Calculated properties

Q: What does PBE give for WCrO6 (space group P4/n)?
A: The ΔHf is -1.78 eV per atom.

Task: estimate the AM05 result for WS₃ (space group P4/ncc) (remark: doubtful: it includes the strain energy of another functional's geometry).
Answer: ΔHf -0.26 eV per atom

Task: estimate the PBEsol result for NaLa2FeO6 (space group R-3).
Answer: ΔHf -2.50 eV per atom

Task: estimate the PBE result for BaSrCuO₃ (space group Imm2) (remark: doubtful: it includes the strain energy of another functional's geometry).
Answer: ΔHf -1.95 eV per atom

Q: What does PBEsol give for NdPt3 (space group Pm-3m)?
A: The ΔHf is -0.81 eV per atom.

Task: estimate the PET-MAD-S 1.6 (machine-learned potential) result for ordered AgCl₀.₅I₀.₅ (space group P3m1).
Answer: ΔHf -0.50 eV per atom

Q: What does PBEsol give for HfTa₂W₂C₅ (space group Imm2)?
A: The ΔHf is -0.42 eV per atom.

Q: What does PBEsol give for Nb5B2Si (space group I4/mcm)?
A: The ΔHf is -0.72 eV per atom.